Simulation summary

An In atom (neighbours O at 2.15, 2.25, 2.26, 2.39 and 2.45 Å; nearest metal Ga at 3.10 Å; 1.84 Å from the defect) with the most spin in its sphere at an O vacancy (charge +1; the missing O was bonded to 3 In; nearest metals In at 1.8 Å, In at 2.3 Å, In at 2.4 Å, Ga at 2.9 Å and Ga at 3.5 Å) in a-InGaZnO$_{4}$ (cooling rate 3 K/ps) was studied in r²SCAN (remark: not checked against measurements; a learned potential made the glass; it may ionize in a larger cell; this method's Ga and In couplings were 30 to 70% too small in two measured radicals; the isotropic part lacks core polarization; this form is never the stable one in HSE06), where its a$_{iso}$(¹¹⁵In) equals 4279 MHz, its smallest-magnitude eigenvalue of the In-115 hyperfine matrix equals 4223 MHz, its intermediate-magnitude principal value of the ¹¹⁵In hyperfine tensor equals 4224 MHz and its largest-magnitude eigenvalue of the In-115 hyperfine matrix equals 4388 MHz.